First-principles data

Q: What does PBEsol on HSE06 geometries give for Nb on Hf's site next to S on O's site in monoclinic HfO2 (space group P21/c) (charge 0, spin 1/2, on the O site with 3 Hf at a mean 2.08 Å, about C1 symmetry, nucleus: S with 1 Nb at 2.31 Å and 2 Hf at 2.38 to 2.53 Å, part of the defect, 2.31 Å from the atom with the most spin)?
A: The net spin within the atom's Voronoi cell is 0.034 electrons.

Task: estimate the DD-PBE0 on HSE06 geometries result for O on C's site next to Si on C's site in 4H-SiC (space group P63mc) (4H polytype, charge +1, spin 1/2, on the hexagonal site of C and the quasi-cubic site of C, about Cs symmetry, nucleus: Si with 4 Si at 2.15 to 2.20 Å, part of the defect, 3.12 Å from the atom with the most spin) (remark: this charge is never the stable one).
Answer: net spin within the atom's Voronoi cell 0.011 electrons